First-principles data

The (1 0 0) facet of L12 CrPt3 (2 Pt termination above CrPt) was studied in r2SCAN, where its workfunction equals 5.41 eV. Within r²SCAN+rVV10 with HSE06 band edges, In on Al's site in InAl4Sb5 (space group Imm2) (site 4d at 0 0.2 0.0, in the growth that favours it most) is found to have a formation energy (charge 0, Fermi level at VBM) of 0.00 eV. The (0001) facet of GeAs2Te4 (space group R-3m, No. 166) (Te termination above As, from the bulk band edges) was studied in HSE06, where its electron affinity χ equals 4.21 eV. The (0 1 0) facet of Sr5Ta5O17 (strontium tantalum oxide) (space group Pnnm, No. 58) (Sr termination above O) was studied in r2SCAN, where its Δz of surface Sr (positive away from the slab center) equals -0.65 Å. Within r2SCAN, the (10-11) surface of CaNiAs (space group P-6m2) (ending in Ni over Ca) is found to have a workfunction of 3.63 eV. Interstitial Li in V2O5 (space group Pnma) was studied in r²SCAN+rVV10 with HSE06 band edges (remark: further charges may be stable), where its (0/+) donor level above the valence band equals 3.07 eV and its (0/+) donor level below the conduction band equals 0.49 eV. Within r²SCAN with HSE06 band edges, an Al(Zr) center in ordered SrZr0.75Ti0.25O3 (space group P-1, No. 2) (site 1b at 0 0 0.5, in the growth that favours it most) (remark: further charges may be stable) is found to have a formation energy (charge +1, Fermi level at VBM) of 0.69 eV, a formation energy (charge 0, Fermi level at VBM) of 1.32 eV and a formation energy (charge -1, Fermi level at VBM) of 2.32 eV. The (0001) surface of PrNi4B (space group P6/mmm) (ending in PrNi2 over 3 Ni) was studied in r2SCAN, where its workfunction equals 3.61 eV.